| crystal | symmetry | system | method | remark | result |
|---|---|---|---|---|---|
| CaHgGeSb2 | P-6m2 | - | PET-OMAD-S (machine-learned potential) | without LO-TO splitting | top zone-centre optical mode 230 cm^-1 |
| ZrNbN2 | P4/mmm | under uniaxial strain of -1% in the [001] direction | rev-vdW-DF2 | - | DOS within ~0.2 eV of EF 0.451 states/eV per atom; E_strain 2.038 meV atom⁻¹; σ_uniaxial (tensile > 0) -5.410 GPa |
| Tl5MnO4 | Pmn21 | - | PBE+U | - | formation energy from the elements -1.02 eV atom⁻¹ |
| ordered AlP0.25As0.5Sb0.25 | Pmm2 | (001) plane strained biaxially by +2% | DFT (PBEsol) | - | d_max from P to its first coordination shell 2.435 Å; strain perpendicular to the (001) plane -2.121 % |
| CoPd3Fe2 | Amm2 | - | DFT (PBE) | - | net magnetic moment μ 1.45 Bohr magnetons per atom |
| CdPbO2 | P4mm | at 1 GPa | vdW-DF-C09 | - | calculated band gap 1.17 eV |
| BiAlS3 | R3c | at 0.5 GPa | PBE0 | - | calculated Eg (direct) 3.188 eV |
| HfSiN2O | Cc | - | MACE-MPA-0+D3(BJ) (machine-learned potential) | - | Voigt–Reuss–Hill shear modulus 50.93 GPa; E_Hill 128.1 GPa; Poisson's ratio νH in the Hill approximation 0.258; polycrystalline longitudinal sound velocity 5.285 km/s; transverse sound velocity vt of the polycrystalline aggregate 3.019 km/s; Debye temperature from elastic wave velocities 406.0 K |
| Sc2InP3 | P-6m2 | fixed Sc2GaP3 cell | MS2 | - | DOS within ~0.2 eV of EF 0.167 states/eV per atom |
| Mg3ScAg4 | Im-3m | - | PET-OMat-S (machine-learned potential) | - | formation energy from the elements -0.21 eV atom⁻¹ |
| ordered HfS0.5SeTe0.5 | Cm | under uniaxial strain of -1.2% in the [001] direction | PBE+D3(BJ) | - | V/N 24.9 A^3/atom |
| demicheleite-(Cl) (BiSCl) | - | (001) plane strained biaxially by +0.5% | r²SCAN+D3(BJ) | - | average electron effective mass 0.70 m0 |